First-principles data

We ran DFT (r2SCAN) on an O atom (bonded to 2 In and 1 Ga; 3.08 Å from the defect) at an O vacancy holding one H (charge -1; as H on metal; the missing O was bonded to 2 In and 1 Ga; nearest metals Ga at 1.8 Å, In at 2.2 Å, Zn at 2.7 Å, Ga at 3.0 Å and In at 3.2 Å) in amorphous InGaZnO4 of low density (4.75 g/cm³) (remark: not checked against measurements; a learned potential made the glass; it may ionize in a larger cell; metals trap two of the electrons, and in HSE06 such forms are almost never as stable as charge +1; without the cell's charged background, about 0.2 eV higher per unit of positive charge; with the core hole its sign may differ) and found that its ΔEB(O 1s, initial state) with respect to the pristine-film O average is -0.11 eV and its O 1s binding energy shift in the initial-state approximation, relative to the same atom without the defect is 0.20 eV.